Compound & Space group & Functional & Remark & Bulk modulus [GPa] & experiment \\
\hline
orthorhombic Ti$_{3}$PN & No. 63 & PBEsol & - & 206 & - \\
monoclinic CrIrNi & No. 11 & PET-OMat-S (machine-learned potential) & - & 246 & - \\
orthorhombic Ga$_{5}$AlAs$_{4}$Sb$_{2}$ & No. 25 & PBEsol & - & 63 & - \\
hexagonal V$_{5}$Cr & No. 194 & PBEsol & - & 204 & - \\
Hf3Zr3Al2C2 & Cm & PET-OMat-S (machine-learned potential) & - & 132 & - \\
trigonal RbLiRhF$_{6}$ & No. 149 & SevenNet-0+D3(BJ) (machine-learned potential) & - & 29 & - \\
cubic ordered AlAs$_{0.75}$P$_{0.25}$ & No. 221 & GFN1-xTB (tight binding) & - & 91 & - \\
cubic RhAg$_{7}$ & No. 225 & PET-OMAD-S (machine-learned potential) & - & 129 & - \\
Ti3Se & I-4 & PBEsol & - & 140 & - \\
tetragonal ordered Nb$_{3}$Mo$_{0.25}$W$_{0.75}$ & No. 139 & SevenNet-l3i5 (machine-learned potential) & - & 206 & - \\
cubic TiTaMnIr & No. 216 & PBEsol & - & 249 & - \\
tetragonal NbMo$_{4}$ & No. 87 & PBEsol & - & 261 & - \\
rhombohedral Ca$_{4}$Ag$_{2}$Ga & No. 166 & PBEsol & - & 34 & - \\
cubic VRu$_{3}$ & No. 221 & PET-OMat-S (machine-learned potential) & - & 259 & - \\
Sr3Zn11 & Immm & r²SCAN & - & 53 & - \\
W & - & HSE06 & - & 328 & bulk modulus 311 GPa (293 K) \\
BaZn2Ga5 & Immm & PET-MAD-S 1.6 (machine-learned potential) & - & 53 & - \\
trigonal MgY$_{2}$S$_{3}$ & No. 164 & PBEsol & - & 90 & - \\
cubic Sr$_{2}$TiSnO$_{6}$ & No. 225 & rigid-ion Morse (force field) & - & 162 & - \\
rhombohedral Fe$_{5}$Co$_{2}$ & No. 166 & EAM (force field) & - & 182 & - \\
orthorhombic Hg$_{2}$ZnO$_{3}$ & No. 36 & MACE-MPA-0+D3(BJ) (machine-learned potential) & - & 105 & - \\
rhombohedral Zr$_{6}$InC & No. 148 & PBEsol & - & 107 & - \\
trigonal ordered Hf$_{0.5}$Zr$_{1.5}$Al & No. 164 & PET-OMAD-S (machine-learned potential) & - & 101 & - \\
rhombohedral BaVF$_{6}$ & No. 148 & PET-OMat-S+D3(BJ) (machine-learned potential) & doubtful: the cell is unstable against strain in DFT & 44 & - \\
trigonal Hf$_{3}$TiZr$_{4}$O$_{4}$ & No. 156 & MACE-MPA-0 (machine-learned potential) & - & 183 & - \\
cubic ScMnRh$_{2}$ & No. 225 & PBEsol & - & 173 & - \\
cubic MgAg$_{2}$Cu & No. 225 & PBEsol & - & 101 & - \\
monoclinic InSnO$_{2}$ & No. 12 & PBEsol & - & 115 & - \\
trigonal SrRh$_{2}$O$_{6}$ & No. 162 & MACE-MPA-0 (machine-learned potential) & - & 81 & - \\
rhombohedral Al$_{3}$Ga$_{3}$PAs$_{5}$ & No. 146 & PET-OMat-S (machine-learned potential) & - & 64 & - \\
tetragonal Mg$_{4}$ScRh$_{5}$ & No. 123 & PBEsol & - & 132 & - \\
HfZrN & P2/m & r²SCAN & - & 171 & - \\